CaAuAs (P-62m) was studied in mBEEF (remark: doubtful), where its energy difference ΔE with respect to the P63mc phase equals 113.4 meV atom⁻¹. SrCaNCl (R3m) was studied in r2SCAN+D4, where its energy difference ΔE with respect to the P63mc phase equals -5.09 meV atom⁻¹. Within DFT-LDA, BaPdO<sub>3</sub> (Pm-3m) (remark: doubtful: it includes the strain energy of another functional's geometry) is found to have an energy difference ΔE with respect to the P63mc phase of 122.9 meV atom⁻¹. Within TPSS, SiC (P63/mmc) (remark: doubtful: it includes the strain energy of another functional's geometry) is found to have an energy difference ΔE with respect to the P63mc phase of 814.1 meV atom⁻¹. baria (BaO) (P6<sub>3</sub>/mmc) was studied in DFT (PBEsol), where its energy difference ΔE with respect to the P63mc phase equals -50.09 meV atom⁻¹. ZrNbAlC (P-6m2) was studied in HISS (remark: doubtful: it includes the strain energy of another functional's geometry), where its energy difference ΔE with respect to the P63mc phase equals 7.66 meV atom⁻¹.